Simulation summary

formula; case; method; remark; result
amorphous In-Ga-Zn oxide (In:Ga:Zn = 5:1:6); "O atom (bonded to 4 Zn; 2.98 Å from the defect) at interstitial H (charge -1; as a hydroxyl; nearest metals Zn at 2.3 Å, Zn at 2.4 Å, Zn at 2.8 Å, Zn at 2.8 Å and In at 2.8 Å)"; HSE06 on r2SCAN geometries; "such values missed their lab check; a learned potential made the glass; it may ionize in a larger cell; metals trap two of the electrons, and in HSE06 such forms are almost never as stable as charge +1; includes a lasting rearrangement of the glass"; ¹⁷O C_Q 1.02 MHz
amorphous phase of In-Ga-Zn-O with 2:2:1 cation stoichiometry; O atom (bonded to 2 In and 1 Ga at 1.86 to 2.23 Å), non-defective cell, melt-quench realization 4; HSE06 on r2SCAN geometries; "such values missed their lab check; a learned potential made the glass"; ¹⁷O C_Q 5.86 MHz
a-InGaZnO4 at a low density of 4.75 g/cm³; "O atom (bonded to 2 In and 1 Ga; 3.09 Å from the defect) at an O vacancy (charge 0; the missing O was bonded to 3 In; nearest metals In at 1.7 Å, In at 1.9 Å, In at 2.0 Å, Zn at 3.1 Å and Zn at 3.4 Å)"; LAK on r2SCAN geometries; "such values missed their lab check; a learned potential made the glass"; ¹⁷O C_Q 2.86 MHz
amorphous phase of In-Ga-Zn-O with 3:1:1 cation stoichiometry; O atom (bonded to 4 In at 2.14 to 2.20 Å), non-defective cell, melt-quench realization 1; LAK on r2SCAN geometries; "such values missed their lab check; a learned potential made the glass"; ¹⁷O C_Q -2.38 MHz
amorphous In-Ga-Zn oxide (In:Ga:Zn = 1:3:2); O atom (bonded to 1 In, 1 Ga and 1 Zn at 1.81 to 2.08 Å), defect-free, quenched sample 7; LAK on r2SCAN geometries; "such values missed their lab check; a learned potential made the glass"; ¹⁷O C_Q 3.92 MHz
amorphous-phase Ga2O3; O atom (bonded to 3 Ga at 1.87 to 1.97 Å) (the highest in coupling of 3 such), non-defective cell, melt-quench realization 2; r2SCAN with semicore states; "such values missed their lab check; a learned potential made the glass"; ¹⁷O C_Q 6.04 MHz
amorphous Ga-Zn mixed oxide with a molar Ga-to-Zn ratio of 1:2; "O atom (bonded to 4 Zn; 3.30 Å from the defect) at an O vacancy holding one H (charge +1; as H on metal; the missing O was bonded to 2 Ga and 1 Zn; nearest metals Ga at 1.7 Å, Zn at 2.9 Å, Ga at 3.0 Å, Zn at 3.4 Å and Zn at 3.4 Å)"; LAK on r2SCAN geometries; "such values missed their lab check; a learned potential made the glass"; ¹⁷O C_Q -1.77 MHz
amorphous phase of In-Ga-Zn-O with 3:1:2 cation stoichiometry; "O atom (bonded to 3 In and 1 Ga; 3.79 Å from the defect) at an O vacancy (charge +2; the missing O was bonded to 3 In and 1 Zn; nearest metals Zn at 1.9 Å, In at 1.9 Å, In at 2.6 Å, In at 2.9 Å and In at 3.0 Å)"; HSE06 on r2SCAN geometries; "such values missed their lab check; a learned potential made the glass"; ¹⁷O C_Q 4.29 MHz
amorphous In-Ga-Zn oxide (In:Ga:Zn = 10:1:1); "O atom (bonded to 3 In; 3.46 Å from the defect) at an O vacancy (charge 0; the missing O was bonded to 4 In; nearest metals In at 1.9 Å, In at 2.1 Å, In at 2.3 Å, In at 2.3 Å and In at 3.4 Å)"; HSE06 on r2SCAN geometries; "such values missed their lab check; a learned potential made the glass"; ¹⁷O C_Q 4.76 MHz
amorphous phase of In-Ga-Zn-O with 2:1:1 cation stoichiometry; "O atom (bonded to 2 In, 1 Ga and 1 Zn; 2.91 Å from the defect) at interstitial H (charge -1; as H on metal; nearest metals In at 1.8 Å, Zn at 2.0 Å, In at 2.8 Å, In at 2.9 Å and Ga at 2.9 Å)"; HSE06 on r2SCAN geometries; "such values missed their lab check; a learned potential made the glass; usually not the lowest form at this charge"; ¹⁷O C_Q 2.80 MHz
amorphous phase of In-Ga-Zn-O with 4:1:1 cation stoichiometry; "O atom (bonded to 3 In; 3.55 Å from the defect) at an O vacancy (charge 0; the missing O was bonded to 3 In; nearest metals In at 1.5 Å, In at 1.9 Å, In at 2.9 Å, In at 3.5 Å and In at 3.7 Å)"; LAK on r2SCAN geometries; "such values missed their lab check; a learned potential made the glass; the structure isn't a minimum in HSE06"; ¹⁷O C_Q 4.14 MHz
amorphous Ga-Zn mixed oxide with a molar Ga-to-Zn ratio of 1:1; "O atom (neighbours Ga at 1.91 Å (which has 4 O), Ga at 1.91 Å (4 O), Zn at 2.01 Å (3 O), Zn at 2.14 Å (4 O); 2.68 Å from the defect) at an O vacancy holding one H (charge +1; as H on metal; the missing O was bonded to 1 Ga and 3 Zn; nearest metals Zn at 1.7 Å, Zn at 1.8 Å, Zn at 2.6 Å, Ga at 3.2 Å and Ga at 3.2 Å)"; r2SCAN; "such values missed their lab check; a learned potential made the glass; includes a lasting rearrangement of the glass"; "¹⁷O C_Q 2.62 MHz; quadrupole asymmetry parameter η 0.84"
amorphous phase of In-Ga-Zn-O with 1:2:1 cation stoichiometry; "O atom (bonded to 1 In, 2 Ga and 1 Zn; 3.93 Å from the defect) at an O vacancy holding one H (charge +1; as H on metal; the missing O was bonded to 3 Ga; nearest metals Ga at 1.9 Å, Ga at 2.3 Å, Ga at 2.3 Å, Zn at 2.5 Å and Ga at 3.4 Å)"; HSE06 on r2SCAN geometries; "such values missed their lab check; a learned potential made the glass"; ¹⁷O C_Q 3.11 MHz
amorphous In-Zn mixed oxide with a molar In-to-Zn ratio of 5:1; "O atom (bonded to 4 In; to 3 In without the defect; 3.77 Å from the defect) at interstitial H (charge -1; as a hydroxyl; nearest metals In at 2.5 Å, In at 2.6 Å, In at 2.6 Å, In at 2.7 Å and In at 3.0 Å)"; HSE06 on r2SCAN geometries; "such values missed their lab check; a learned potential made the glass; it may ionize in a larger cell; metals trap two of the electrons, and in HSE06 such forms are almost never as stable as charge +1; includes a lasting rearrangement of the glass"; ¹⁷O C_Q 1.48 MHz
amorphous In-Ga mixed oxide with a molar In-to-Ga ratio of 3:1; "O atom (bonded to 2 In and 1 Ga; to 4 In without the defect; 2.30 Å from the defect) at an O vacancy holding one H (charge -1; as H on metal; the missing O was bonded to 4 In; nearest metals Ga at 1.6 Å, In at 2.2 Å, In at 2.3 Å, In at 2.6 Å and In at 3.7 Å)"; r2SCAN; "such values missed their lab check; a learned potential made the glass; it may ionize in a larger cell; metals trap two of the electrons, and in HSE06 such forms are almost never as stable as charge +1"; "¹⁷O C_Q 3.06 MHz; quadrupole asymmetry parameter η 0.29"
amorphous In-Ga-Zn oxide (In:Ga:Zn = 5:1:3); O atom (bonded to 3 In and 1 Ga at 1.97 to 2.40 Å), defect-free, quenched sample 4; r2SCAN; "such values missed their lab check; a learned potential made the glass"; "¹⁷O C_Q -2.53 MHz; quadrupole asymmetry parameter η 0.59"
amorphous phase of In-Ga-Zn-O with 2:1:2 cation stoichiometry; "O atom (bonded to 2 In and 2 Ga; 3.21 Å from the defect) at interstitial H (charge +1; as a hydroxyl; nearest metals In at 2.5 Å, Zn at 2.7 Å, In at 2.8 Å, Ga at 2.9 Å and In at 3.1 Å)"; LAK on r2SCAN geometries; "such values missed their lab check; a learned potential made the glass"; ¹⁷O C_Q 4.16 MHz
amorphous-phase In2O3; "O atom (bonded to 3 In; 3.94 Å from the defect) at interstitial H (charge -1; as H on metal; nearest metals In at 1.9 Å, In at 2.0 Å, In at 2.9 Å, In at 3.1 Å and In at 3.1 Å)"; r2SCAN; "such values missed their lab check; a learned potential made the glass; usually not the lowest form at this charge"; "¹⁷O C_Q 5.24 MHz; quadrupole asymmetry parameter η 0.69"
amorphous In-Zn mixed oxide with a molar In-to-Zn ratio of 1:3; "O atom (bonded to 3 In and 2 Zn; 2.60 Å from the defect) at an O vacancy holding two H (charge 0; as two H on metals; the missing O was bonded to 1 In and 3 Zn; nearest metals Zn at 2.1 Å, Zn at 2.1 Å, Zn at 2.3 Å, In at 2.3 Å and Zn at 3.2 Å)"; r2SCAN; "such values missed their lab check; a learned potential made the glass"; "¹⁷O C_Q -1.48 MHz; quadrupole asymmetry parameter η 0.78"
amorphous In-Ga oxide (In:Ga = 1:2); O atom (bonded to 3 Ga at 1.84 to 1.88 Å), defect-free, quenched sample 1; r2SCAN with semicore states; "such values missed their lab check; a learned potential made the glass"; ¹⁷O C_Q 6.07 MHz
amorphous Ga-Zn oxide (Ga:Zn = 2:1); "O atom (bonded to 3 Ga; 2.94 Å from the defect) at interstitial H (charge -1; as a hydroxyl; nearest metals Ga at 2.4 Å, Zn at 2.4 Å, Ga at 2.7 Å, Ga at 2.9 Å and Ga at 2.9 Å)"; LAK on r2SCAN geometries; "such values missed their lab check; a learned potential made the glass; metals trap two of the electrons, and in HSE06 such forms are almost never as stable as charge +1; includes a lasting rearrangement of the glass"; ¹⁷O C_Q 4.38 MHz
amorphous In-Zn mixed oxide with a molar In-to-Zn ratio of 1:1; "O atom (bonded to 3 In and 1 Zn; 2.94 Å from the defect) at an O vacancy (charge 0; the missing O was bonded to 3 In and 1 Zn; nearest metals Zn at 1.9 Å, In at 2.1 Å, In at 2.2 Å, In at 2.7 Å and Zn at 3.3 Å)"; HSE06 on r2SCAN geometries; "such values missed their lab check; a learned potential made the glass; the structure isn't a minimum in HSE06; it may ionize in a larger cell"; ¹⁷O C_Q -2.63 MHz
amorphous Ga-Zn mixed oxide with a molar Ga-to-Zn ratio of 1:5; O atom (bonded to 4 Zn at 1.90 to 2.04 Å), non-defective cell, melt-quench realization 2; r2SCAN; "such values missed their lab check; a learned potential made the glass"; "¹⁷O C_Q -1.91 MHz; quadrupole asymmetry parameter η 0.87"
amorphous In-Ga mixed oxide with a molar In-to-Ga ratio of 1:5; "O atom (bonded to 3 In and 1 Ga; 2.57 Å from the defect) at an O vacancy (charge +2; the missing O was bonded to 2 In and 2 Ga; nearest metals Ga at 2.0 Å, In at 2.4 Å, In at 3.0 Å, Ga at 3.1 Å and In at 3.3 Å)"; r2SCAN; "such values missed their lab check; a learned potential made the glass; includes a lasting rearrangement of the glass; the sign means little, as η is near 1"; "¹⁷O C_Q -3.42 MHz; quadrupole asymmetry parameter η 0.99"
amorphous phase of In-Ga-Zn-O with 2:1:3 cation stoichiometry; "O atom (bonded to 2 In and 2 Zn; 3.20 Å from the defect) at an O vacancy holding one H (charge -1; as H on metal; the missing O was bonded to 1 In and 2 Zn; nearest metals Zn at 1.9 Å, Zn at 2.2 Å, In at 2.4 Å, In at 2.8 Å and Zn at 3.1 Å)"; r2SCAN; "such values missed their lab check; a learned potential made the glass; it may ionize in a larger cell; metals trap two of the electrons, and in HSE06 such forms are almost never as stable as charge +1"; "¹⁷O C_Q 3.73 MHz; quadrupole asymmetry parameter η 0.86"
amorphous phase of In-Ga-Zn-O with 1:3:6 cation stoichiometry; "O atom (neighbours Ga at 1.86 Å (which has 4 O), Zn at 1.96 Å (4 O), In at 2.15 Å (6 O); 2.49 Å from the defect) at an O vacancy (charge +2; the missing O was bonded to 1 Ga and 3 Zn; nearest metals Zn at 2.1 Å, Ga at 2.3 Å, Zn at 2.5 Å, Zn at 2.6 Å and Zn at 3.1 Å)"; r2SCAN; "such values missed their lab check; a learned potential made the glass; includes a lasting rearrangement of the glass; the sign means little, as η is near 1"; "¹⁷O C_Q 4.39 MHz; quadrupole asymmetry parameter η 0.94"
amorphous In-Ga oxide (In:Ga = 1:1); O atom (bonded to 1 In and 2 Ga at 1.84 to 2.16 Å), defect-free, quenched sample 4; r2SCAN with semicore states; "such values missed their lab check; a learned potential made the glass"; ¹⁷O C_Q 3.97 MHz
amorphous In-Ga-Zn oxide (In:Ga:Zn = 1:1:4); "O atom (bonded to 2 Ga and 1 Zn; 2.84 Å from the defect) at interstitial H (charge -1; as a hydroxyl; nearest metals Zn at 2.5 Å, In at 2.5 Å, Zn at 2.6 Å, Zn at 2.6 Å and In at 2.7 Å)"; r2SCAN; "such values missed their lab check; a learned potential made the glass; it may ionize in a larger cell; metals trap two of the electrons, and in HSE06 such forms are almost never as stable as charge +1; includes a lasting rearrangement of the glass"; "¹⁷O C_Q 5.53 MHz; quadrupole asymmetry parameter η 0.23"
amorphous phase of In-Ga-Zn-O with 4:2:3 cation stoichiometry; "O atom (bonded to 3 In; 2.87 Å from the defect) at interstitial H (charge -1; as H on metal; nearest metals In at 1.7 Å, In at 2.4 Å, In at 3.1 Å, Zn at 3.3 Å and Zn at 3.6 Å)"; r2SCAN; "such values missed their lab check; a learned potential made the glass; usually not the lowest form at this charge"; "¹⁷O C_Q 5.19 MHz; quadrupole asymmetry parameter η 0.27"